Q: What does optB88-vdW//r2SCAN+rVV10 give for the reaction [C2H3O2]* + MoCl5 → Cl* + [C2H3O2]MoCl4* at a full inhibitor layer of acetic acid (bound by AcOH → C2H3O2* + ½ H2; 7.4 per nm²), less one molecule per cell, on W(110) (clean surface) (cell footprint 1.48 nm²) (remark: not checked against measurements; from a constrained structure, not a true saddle; the true top may be higher)?
A: The transition-state energy (relative to the separated reactants) is 1.26 eV.

Task: estimate the optB88-vdW//r2SCAN+rVV10 result for the reaction Mo(PhEt)2 → Mo(PhEt)* + PhEt* (Mo(PhEt)2 = bis(ethylbenzene)molybdenum) at a full inhibitor layer of aniline (bound by aniline → C6H6N* + ½ H2; 4.5 per nm²), less one molecule per cell, on clean TiN (100) facet (cell footprint 1.78 nm²) (remark: not checked against measurements; a structure isn't fully relaxed; from a constrained structure, not a true saddle).
Answer: transition-state energy (relative to the separated reactants) 4.26 eV and shift of the transition-state energy by the inhibitor (inhibited less uninhibited surface, each at its best site) 4.42 eV

Task: estimate the optB88-vdW//r2SCAN+rVV10 result for the reaction [C2H5O]* + MoOCl4 → Cl* + [C2H5O]MoOCl3 at a full inhibitor layer of ethanol (bound by EtOH + OH* → C2H5O* + H2O; 5.4 per nm²) on amorphous Al₂O₃ with 7.2 OH/nm² (cell footprint 1.11 nm²) (remark: not checked against measurements; from a constrained structure, not a true saddle; one patch of a glass that a learned potential made; the slab has a lower form).
Answer: transition-state energy (relative to the separated reactants) -0.26 eV and activation barrier (from the adsorbed state) 0.47 eV

Task: estimate the ωB97M-V//r2SCAN+rVV10 result for the reaction O-H* + HfI4 → O-HfI3* + HI at a full inhibitor layer of bis(dimethylamino)dimethylsilane (bound by SiMe2(NMe2)2 + H* → SiC4H12N* + C2H7N; 2.1 per nm²) on amorphous SiO₂ with 4.1 OH/nm² (cell footprint 1.45 nm²) (remark: not checked against measurements; one patch of a glass that a learned potential made; the slab has a lower form).
Answer: transition-state energy (relative to the separated reactants) -0.37 eV, activation barrier (from the adsorbed state) 0.76 eV, shift of the transition-state energy by the inhibitor (inhibited less uninhibited surface, each at its best site) 0.46 eV, reaction energy (from the separated reactants to the adsorbed products) -0.61 eV and reaction energy (from the separated reactants to the separated products) -0.90 eV

Task: estimate the rev-vdW-DF2//r2SCAN+rVV10 result for the reaction [Cl]* + Ru(EtCp)2 → EtCp* + [Cl]Ru(EtCp) (Ru(EtCp)2 = bis(ethylcyclopentadienyl)ruthenium) at a full inhibitor layer of trichloro(propyl)silane (bound by Si(nPr)Cl3 → SiC3H7Cl2* + Cl*; 2.0 per nm²), less one molecule per cell, on Cu(111) (clean surface) (cell footprint 1.48 nm²) (remark: not checked against measurements; a lower path may exist; from a constrained structure, not a true saddle; the products lie above the transition state).
Answer: transition-state energy (relative to the separated reactants) 1.52 eV

Q: What does rev-vdW-DF2//r2SCAN+rVV10 give for the reaction RuO4 → RuO3* + O* at a full inhibitor layer of thiophene (bound by thiophene → C4H4S*; 2.5 per nm²), less one molecule per cell, on Ru(0001) (clean surface) (cell footprint 1.57 nm²) (remark: not checked against measurements; an unconfirmed saddle; other bonds change too)?
A: The transition-state energy (relative to the separated reactants) is -3.70 eV and the shift of the transition-state energy by the inhibitor (inhibited less uninhibited surface, each at its best site) is 0.83 eV.

Q: What does optB88-vdW//r2SCAN+rVV10 give for the reaction MoO2Cl2 → MoO2Cl* + Cl* at a full inhibitor layer of aniline (bound by aniline + OH* → C6H6N* + H2O; 4.2 per nm²) on amorphous HfO2 with 6.7 OH per nm² (1.19 nm² cell) (remark: not checked against measurements; an unconfirmed saddle; one patch of a glass that a learned potential made)?
A: The transition-state energy (relative to the separated reactants) is 0.82 eV, the activation barrier (from the adsorbed state) is 1.40 eV and the shift of the transition-state energy by the inhibitor (inhibited less uninhibited surface, each at its best site) is 2.34 eV.

Q: What does optB88-vdW//r2SCAN+rVV10 give for the reaction N-H* + Hf(NMe2)4 → N-Hf(NMe2)3* + HNMe2 (Hf(NMe2)4 = tetrakis(dimethylamido)hafnium) at a full inhibitor layer of CF3COOH (bound by CF3COOH + NH2* → C2O2F3* + NH3; 3.4 per nm²) on amorphous Si₃N₄ film surface with NH₂ and NH site densities of 4.3 and 4.3 nm⁻², respectively (cell footprint 1.16 nm²) (remark: not checked against measurements; its edge-sharing tetrahedra may be unusually reactive; one patch of a glass that a learned potential made; the slab has a lower form)?
A: The transition-state energy (relative to the separated reactants) is 0.38 eV, the activation barrier (from the adsorbed state) is 1.49 eV, the shift of the transition-state energy by the inhibitor (inhibited less uninhibited surface, each at its best site) is 1.32 eV, the reaction energy (from the separated reactants to the adsorbed products) is 0.30 eV and the reaction energy (from the separated reactants to the separated products) is -0.56 eV.